First-principles data

Crystal	Space group	System	Method	Result	experiment
AuCuSn2	P-1	As substituting for Sn (site 3 of 3), 1 in 12	DFT-PBEsol	DOS within ~0.4 eV of EF 0.369 states/eV per atom	-
hexagonal BaPd2Al9	P6/mmm, #191	-	vdW-DF3-opt1	DOS within ~0.4 eV of EF 0.353 states/eV per atom	-
tetragonal VMo4Si3 (101)	I4/mcm, #140	10.7 Å film	DFT-PBEsol	work function φ 4.44 eV	-
rhombohedral GaAl4AsSb4	R3m, #160	-	HISS	theoretical Eg^dir 0.630 eV; direction-averaged hole mass mh (harmonic mean) 0.190 m₀	-
Sr2Au3Zn4Al	P-4m2	-	DFT-r2SCAN	DOS within ~0.4 eV of EF 0.422 states/eV per atom	-
Y6ScAlN8	P2/m	neutral Y vacancy (site 1 of 4), 32-atom cell	DFT-r2SCAN	mean radial shift ⟨Δr⟩ of the defect's first neighbours (negative if inward) 0.119 angstrom; largest displacement of a host atom 0.440 angstrom	-
cubic Co21B6Sn2	Fm-3m, #225	-	DFT-PBEsol	a-axis lattice constant 10.43 angstrom	a = 10.601 Å (Cr23C6 type (tau))
CuAlSeTe	Cc	(010) surface, 4.1 Å film	WC	ionization potential (IP) 5.49 eV	-
HfVS2Se2	C2/m	-	MVS	DOS within ~0.2 eV of EF 0.469 states/eV per atom; spin polarization P close to the Fermi level 90.46 %; highest spin moment of any atom 1.292 Bohr magnetons	-
orthorhombic Ti5SiCN3	Imm2, #44	-	DFT-PBEsol	crystal density 5.000 g/cm3; avg. NN distance rNN 2.099 angstrom; a-axis lattice constant 3.009 angstrom; unit-cell parameter b 4.484 angstrom; unit cell dimension c 15.83 angstrom; mean bond length at the C site for 6-fold coordination 2.196 angstrom	-
lithium niobite (LiNbO2)	-	Sb substituting for Nb, 1 in 8	DFT-HSE06	theoretical largest gap near EF 1.184 eV; theoretical E_LUMO − E_HOMO 0.531 eV	-
tetragonal HfTi2In	P4/mmm, #123	Zn substituting for In, 1 in 8	SevenNet-0 (machine-learned potential)	energy of substitution 0.30 eV	-